Simulation summary

Calculations on Sr_Lu in LuCuO2 (P63/mmc) (1 out of 8) with PBEsol (remark: doubtful) yield a total magnetization of the cell of 0.341 μ_B and a maximum atom-resolved spin moment of 0.031 μ_B.

With PBEsol, we obtain for Te_Ag in silver dicyanamide (Pnma) (1 out of 8) (remark: doubtful) a total magnetization of the cell of 1 μ_B.

With DD-r²SCANH, we obtain for a neutral Cd vacancy (site 4 of 4) in Cd4HgZnS6 (P3m1) (36-atom cell) (remark: doubtful) a total magnetization of the cell of 0.500 μ_B and a maximum atom-resolved spin moment of 0.113 μ_B.

With PBEsol, we obtain for Hf_Sc in Cs2ScCl5 (P4/mmm) (1 out of 4) a total magnetization of the cell of 0.999 μ_B and a maximum atom-resolved spin moment of 0.329 μ_B.

With PBEsol, we obtain for Zn substituting for Mn in MnGe2 (I4/mcm) (1 in 8) (remark: doubtful: two programs disagree under PBEsol) a total magnetization of the cell of 7.271 μ_B.

With PBEsol, we obtain for a neutral O vacancy (2-fold site) in Mg2V2O7 (C2/m) (33-atom cell) a total magnetization of the cell of 2 μ_B and a maximum atom-resolved spin moment of 0.486 μ_B.

With r2SCAN, we obtain for Ag_Ga in zinc-blende gallium nitride (1 out of 16) a total magnetization of the cell of 2 μ_B and a maximum atom-resolved spin moment of 0.361 μ_B.

With MN15-L, we obtain for As_S (5-fold site) in Ba2SiO2S2 (P21/m) (1 out of 8) a total magnetization of the cell of 1 μ_B and a maximum atom-resolved spin moment of 0.400 μ_B.

With r²SCAN+D3(BJ)-ATM, we obtain for Si_P in LaPS (Pnma) (1 out of 8) (remark: doubtful: the moment doesn't fit the electron count, so bands are partly filled on this k-mesh) a total magnetization of the cell of 0.875 μ_B and a maximum atom-resolved spin moment of 0.153 μ_B.

Calculations on La_Ti⁰ in La2ZrTiO7 (Imma) (44 atoms per supercell) with PBEsol (remark: doubtful: the moment doesn't fit the electron count, so bands are partly filled on this k-mesh) yield a total magnetization of the cell of 0.693 μ_B and a maximum atom-resolved spin moment of 0.129 μ_B.

With r2SCAN, we obtain for Vac_Zn⁰ in MgZnSeTe (R3m) (28 atoms per supercell) (remark: doubtful) a total magnetization of the cell of 0.245 μ_B and a maximum atom-resolved spin moment of 0.050 μ_B.

With HISS, we obtain for a neutral Cs vacancy in CsFeF3 (Pm-3m) (35-atom cell) a total magnetization of the cell of 29 μ_B and a maximum atom-resolved spin moment of 4.410 μ_B.

With PBEsol+SOC, we obtain for Ti_Rh in CuRhSnSe4 (Imma) (1 out of 4) (remark: doubtful: the moment doesn't fit the electron count, so bands are partly filled on this k-mesh) a total magnetization of the cell of 0.674 μ_B, a maximum atom-resolved spin moment of 0.498 μ_B and a largest absolute orbital contribution to an atom's magnetic moment of 0.012 μ_B.

With r2SCAN, we obtain for Vac_Ba⁰ in double perovskite Ba2CdTeO6 (30 atoms per supercell) a total magnetization of the cell of 2 μ_B and a maximum atom-resolved spin moment of 0.197 μ_B.

Calculations on Pt_Ni in wolframite nickel tungstate (1 out of 4) with vdW-DF (remark: doubtful: the moment doesn't fit the electron count, so bands are partly filled on this k-mesh) yield a total magnetization of the cell of 4.425 μ_B and a maximum atom-resolved spin moment of 1.427 μ_B.

With PBEsol, we obtain for I_i⁰ in SrHOI (P63mc) (32 atoms per supercell) a total magnetization of the cell of 1 μ_B and a maximum atom-resolved spin moment of 0.309 μ_B.

With BEEF-vdW, we obtain for Pd_Al in Mn2CoAl (F-43m) (1 out of 8) (remark: doubtful: the moment doesn't fit the electron count, so bands are partly filled on this k-mesh) a total magnetization of the cell of 60.1 μ_B and a maximum atom-resolved spin moment of 3.288 μ_B.

With BLYP, we obtain for Ca_Y in beta-yttrium disilicate (C2/m) (1 out of 6) a total magnetization of the cell of 0.983 μ_B and a maximum atom-resolved spin moment of 0.255 μ_B.

Calculations on Vac_O⁰ (3-fold site) in BaCaRu2O8 (R-3) (36 atoms per supercell) with r²SCAN+D3(BJ)-ATM yield a total magnetization of the cell of 12 μ_B and a maximum atom-resolved spin moment of 1.000 μ_B.

Calculations on In_Hg in Cu2HgGeS3Se (Cm) (1 out of 4) with LDA (remark: doubtful) yield a total magnetization of the cell of 0.064 μ_B and a maximum atom-resolved spin moment of 0.019 μ_B.

Calculations on Vac_N⁰ (site 3 of 3) in K2FeCuC6N6 (P-1) (32 atoms per supercell) with PBEsol yield a total magnetization of the cell of 1 μ_B and a maximum atom-resolved spin moment of 0.488 μ_B.

With r2SCAN, we obtain for Sb_As in Pt5NiAs (Pmmm) (1 out of 4) a total magnetization of the cell of 0.000 μ_B.

With rVV10, we obtain for Sb substituting for S in SO3 (P21/c) (1 in 8) a total magnetization of the cell of 1 μ_B and a maximum atom-resolved spin moment of 0.465 μ_B.

With r2SCAN, we obtain for Nb_i⁰ in yttrium niobate (P2/c) (24 atoms per supercell) a total magnetization of the cell of 1 μ_B and a maximum atom-resolved spin moment of 0.246 μ_B.

With SCAN+rVV10, we obtain for a neutral Cl vacancy in Rb5H3Cl2 (C2/m) (30-atom cell) a total magnetization of the cell of 1 μ_B and a maximum atom-resolved spin moment of 0.014 μ_B.

Calculations on Bi_Se (3-fold site) in TiSe5 (Cmcm) (3.33% Bi-doped) with rVV10 (remark: doubtful: the moment doesn't fit the electron count, so bands are partly filled on this k-mesh) yield a total magnetization of the cell of 0.889 μ_B and a maximum atom-resolved spin moment of 0.161 μ_B.

With r2SCAN, we obtain for Hf_i⁰ in K2PtCl6-type rubidium hafnium chloride (36 atoms per supercell) (remark: doubtful: the moment doesn't fit the electron count, so bands are partly filled on this k-mesh) a total magnetization of the cell of 2.5 μ_B and a maximum atom-resolved spin moment of 1.031 μ_B.

Calculations on Co_Mo in 2H-molybdenum diselenide (1 out of 8) with rVV10 yield a total magnetization of the cell of 1 μ_B and a maximum atom-resolved spin moment of 0.823 μ_B.

With r2SCAN, we obtain for Pt_Cu in chalcopyrite copper aluminum diselenide (I-42d) (1 out of 8) a total magnetization of the cell of 0.999 μ_B and a maximum atom-resolved spin moment of 0.450 μ_B.

Calculations on Li_i⁰ in YGe2TaO8 (I-4) (24 atoms per supercell) with PBEsol+SOC yield a total magnetization of the cell of 0.967 μ_B, a maximum atom-resolved spin moment of 0.326 μ_B and a largest absolute orbital contribution to an atom's magnetic moment of 0.088 μ_B.

Calculations on Mn_Tl in NaTlO (Pmmn) (1 out of 8) with PBEsol yield a total magnetization of the cell of 4 μ_B and a maximum atom-resolved spin moment of 3.397 μ_B.

Calculations on S_O (site 4 of 4) in Ruddlesden–Popper Sr4Cr3O10 (10% S-doped) with HISS (remark: not the ground state) yield a total magnetization of the cell of 6 μ_B and a maximum atom-resolved spin moment of 1.815 μ_B.